compound	symmetry	method	result
tetragonal La2MnCuAs2O2	P-4m2, tetragonal	r2SCAN	L* value 63; CIELAB a* (+ red, − green) 2; b* value -4; C* value in CIELAB color space 4
rhombohedral NiMn3O8	R-3m, rhombohedral	r2SCAN+U	enthalpy of formation -1.49 eV per atom
Sc2RuZn3	R-3m	r2SCAN	mean atoms-in-molecules (AIM) basin volume for Sc 11.8 Å³; mean atoms-in-molecules (AIM) basin volume for Ru 23.5 Å³; mean atoms-in-molecules (AIM) basin volume for Zn 16.6 Å³
tetragonal Rb2VCl4F	P4/mmm, tetragonal	r2SCAN+U+rVV10	magnitude of CQ(V) 10.3 MHz; highest ν_NQR(V) 2.16 MHz; principal component of the electric field gradient at the chlorine site 8.39 ×10²¹ V/m²; asymmetry parameter η of the Cl EFG tensor 0.13; magnitude of CQ(Cl) 16.6 MHz; highest ν_NQR(Cl) 8.31 MHz
orthorhombic CaCuAl	Pbcm, orthorhombic	r2SCAN	atomic volume 19.9 Å³ per atom
monoclinic KCoTiSe3	P21/m, monoclinic	r2SCAN	potassium 3p occupation number per atom 6.0; centre of gravity of the occupied K 3p states with respect to the top of the valence band -14.61 eV; cobalt 3d occupation number per atom 7.7; centre of gravity of the occupied Co 3d states with respect to the top of the valence band -2.42 eV; titanium 3d occupation number per atom 2.7; centre of gravity of the occupied Ti 3d states with respect to the top of the valence band -2.69 eV
orthorhombic Y2CoIrAl	Imm2, orthorhombic	r2SCAN	optical reflectivity R at 450 nm 48 %; optical reflectivity R at 550 nm 50 %; optical reflectivity R at 633 nm 54 %; optical reflectivity R at 650 nm 54 %
orthorhombic Ba5SrZn6	Cmmm, orthorhombic	r2SCAN	stiffness coefficient c44 17.9 GPa; stiffness coefficient c55 17.9 GPa; stiffness coefficient c66 13.5 GPa